Simulation summary

1. Ag6 Cu2 Ti1 [Immm]: r²SCAN (remark: doubtful) mixing energy relative to TiCu8 and TiAg8 in the I4/mmm structure 78.47 meV/atom